Simulation summary

| Formula | Space group | Case | Functional | Remark | Result |
|---|---|---|---|---|---|
| Sn2Ge3Se4Te | Cm, #8 | neutral Se-on-Sn antisite defect (Se(Sn)) (next to 4 Se and 2 Te), 30-atom cell | GGA-PBEsol | - | average outward relaxation of the first-neighbor shell around the defect 0.020 Å; maximum host-atom displacement 0.249 Å |
| In7As3Sb4 | C2/m, #12 | Si substituting for In (Si(In)) (next to 1 As and 5 Sb), 1 in 21 | HISS | doubtful: the cells may differ in a second way, such as a distortion that only some of them made, so their differences needn't come from the stated change | near-Fermi-level density of states (DOS, window half-width ≈ 0.4 eV) 0.339 states/eV per atom |
| α-ruthenium tetraphosphide | P21/c, #14 | (010) facet, 4.7 Å film | GGA-PBEsol | - | CBM depth below vacuum 5.00 eV |
| lanthanum manganese rhodium phosphide La2Mn3RhP4 | P-4m2, #115 | vanadium substituting for Mn (site 3 of 3), 1 in 9 | WC | - | near-Fermi-level density of states (DOS, window half-width ≈ 0.4 eV) 0.837 states/eV per atom |
| intermetallic WIr | - | (110)-oriented film, about 8 Å thick ({100} on the underlying cubic axes), with Co for the outermost Ir | mBEEF | doubtful | WF 4.19 eV |
| barium yttrium molybdenum oxide Ba3Y2MoO9 | P-3m1, #164 | neutral Ba vacancy (V(Ba)) (site 1 of 2), 30-atom cell, from the pure elements | r2SCAN+rVV10 | - | energy of formation 9.54 eV |
| In3GaNAs3 | Cm, #8 | - | GGA-PBEsol | - | mean atomic volume 23.2 A^3/atom |
| barium indium telluride Ba2InTe4 | P21/m, #11 | - | r2SCAN meta-GGA | doubtful: the k-points may have missed a band edge, or a crossing of bands | near-Fermi-level density of states (DOS, window half-width ≈ 0.4 eV) 0.027 states/eV per atom |
| intermetallic Cu2InSn | Pmmn, #59 | - | r2SCAN meta-GGA | - | near-Fermi-level density of states (DOS, window half-width ≈ 0.2 eV) 0.326 states/eV per atom |
| intermetallic ZrAg5 | C2/m, #12 | (100) facet, 13.1 Å film | optB88-vdW | doubtful: it includes the strain energy of another functional's geometry | surface energy 1.33 J/m^2 |
| BeZn2STe2 | P63mc, #186 | - | GGA-PBEsol | without LO-TO splitting | highest Γ-point phonon frequency 578 1/cm |
| WMo3P6SbAs | Cm, #8 | - | DFT-LDA | doubtful: it includes the strain energy of another functional's geometry | enthalpy of mixing ΔH_mix from the Cm end members WMo3P6As2 and WMo3P6Sb2 2.411 meV atom⁻¹ |